[PBE+D3(BJ)] Janus SnSSe (No. 156), (0001) biaxial strain, ε = -1%: ΔE vs. the undeformed cell = 2.049 meV per atom, avg. in-plane stress (+ = tension) = -1.357 GPa
[PET-MAD-S 1.6 (machine-learned potential)] trigonal ordered Ge0.25Si0.75C (No. 156), (0001) biaxial strain, ε = -0.75%: ΔE vs. the undeformed cell = 2.110 meV per atom, avg. in-plane stress (+ = tension) = -4.256 GPa
[PET-OMAD-S (machine-learned potential)] In2Ga3As5 (Imm2), -1.6% biaxial strain in the (001) plane: ΔE vs. the undeformed cell = 3.383 meV per atom, avg. in-plane stress (+ = tension) = -1.384 GPa
[MACE-MPA-0 (machine-learned potential)] BaSrHf2O6 (Imm2), +2.25% shear strain between [100] and [010]: ΔE vs. the undeformed cell = 2.016 meV per atom, shear stress τ = 1.991 GPa
[PET-OMAD-S+D3(BJ) (machine-learned potential)] rhombohedral ordered Sn0.2Si0.8C (No. 160), (11-20) biaxial strain, ε = +2.4%: ΔE vs. the undeformed cell = 18.76 meV per atom, avg. in-plane stress (+ = tension) = 10.79 GPa
[SevenNet-0 (machine-learned potential)] monoclinic ordered Hf0.2Zr0.4Ti0.4N (No. 12), (001) biaxial strain, ε = +2%: ΔE vs. the undeformed cell = 12.44 meV per atom, avg. in-plane stress (+ = tension) = 8.660 GPa
[vdW-DF-cx] α-quartz silica (No. 152), (0001) biaxial strain, ε = -1.5%: ΔE vs. the undeformed cell = 1.745 meV per atom, avg. in-plane stress (+ = tension) = -1.605 GPa
[PET-OMat-S+D3(BJ) (machine-learned potential)] wurtzite boron phosphide (No. 186), (0001) biaxial strain, ε = +1%: ΔE vs. the undeformed cell = 3.233 meV per atom, avg. in-plane stress (+ = tension) = 4.438 GPa
[rev-vdW-DF2] hexagonal silicon carbide (SiC) (No. 187), uniaxial strain ε = +1% along [1-100]: ΔE vs. the undeformed cell = 1.977 meV per atom, tension-positive uniaxial stress = 4.625 GPa
[PET-OMAD-S (machine-learned potential)] AgAuCuSn (P3m1), -1% biaxial strain in the (0001) plane: ΔE vs. the undeformed cell = 1.619 meV per atom, avg. in-plane stress (+ = tension) = -1.322 GPa
[rigid-ion Morse (force field)] orthorhombic ordered Zr0.5Ti0.5O2 (No. 65), (001) biaxial strain, ε = -0.5%: ΔE vs. the undeformed cell = 0.845 meV per atom, avg. in-plane stress (+ = tension) = -2.350 GPa
[MACE-MPA-0 (machine-learned potential)] La2YLuO6 (P3m1), -1.5% biaxial strain in the (0001) plane: ΔE vs. the undeformed cell = 5.115 meV per atom, avg. in-plane stress (+ = tension) = -3.744 GPa
[PET-OMat-S (machine-learned potential)] WMoTe2S2, sheet, +1.2% biaxial strain in its plane: ΔE vs. the undeformed cell = 3.698 meV per atom, mean normal membrane stress (tension positive) = 1.402 N/m
[GFN1-xTB (tight binding)] InGaAlP3 (Cm), -1.5% uniaxial strain along [010]: ΔE vs. the undeformed cell = 1.539 meV per atom, tension-positive uniaxial stress = -1.416 GPa
[PET-OMat-S (machine-learned potential)] tetragonal ordered Ge2.5Si0.5N4 (No. 82), (001) biaxial strain, ε = +0.5%: ΔE vs. the undeformed cell = 0.484 meV per atom, avg. in-plane stress (+ = tension) = 1.362 GPa
[r2SCAN] L21 VFe2Al, (110) biaxial strain, ε = +2%: ΔE vs. the undeformed cell = 13.43 meV per atom, avg. in-plane stress (+ = tension) = 9.188 GPa
[SevenNet-l3i5 (machine-learned potential)] Sn3N4 (P31c), -2.4% uniaxial strain along [1-100]: ΔE vs. the undeformed cell = 3.539 meV per atom, tension-positive uniaxial stress = -2.631 GPa
[GFN1-xTB (tight binding)] rock salt indium arsenide (No. 225), uniaxial strain ε = -0.8% along [110]: ΔE vs. the undeformed cell = -0.094 meV per atom, tension-positive uniaxial stress = 0.092 GPa
[MACE-MPA-0 (machine-learned potential)] tetragonal Ti2HfCN2 (No. 139), uniaxial strain ε = -3% along [001]: ΔE vs. the undeformed cell = 17.48 meV per atom, tension-positive uniaxial stress = -18.41 GPa
[PET-OMAD-S (machine-learned potential)] monoclinic Al6AsP2Sb3 (No. 8), +1.6% uniaxial deformation along [001], cell otherwise fixed: ΔE vs. the undeformed cell = 2.201 meV per atom, tension-positive uniaxial stress = 1.738 GPa
[Stillinger-Weber (force field)] orthorhombic CdHgZnTe3 (No. 44), (001) biaxial strain, ε = +1.5%: ΔE vs. the undeformed cell = 2.788 meV per atom, avg. in-plane stress (+ = tension) = 0.925 GPa
[PET-MAD-S 1.6 (machine-learned potential)] monoclinic Sc2GeHfO7 (No. 8), (001) biaxial strain, ε = +2%: ΔE vs. the undeformed cell = 7.710 meV per atom, avg. in-plane stress (+ = tension) = 4.454 GPa
[PET-OMAD-S (machine-learned potential)] monoclinic AgCuO2 (No. 12), (001) biaxial strain, ε = -2%: ΔE vs. the undeformed cell = 4.040 meV per atom, avg. in-plane stress (+ = tension) = -2.659 GPa
[MACE-MPA-0 (machine-learned potential)] VReS4, 2D form, -1% equibiaxial in-plane strain: ΔE vs. the undeformed cell = 2.281 meV per atom, mean normal membrane stress (tension positive) = -1.260 N/m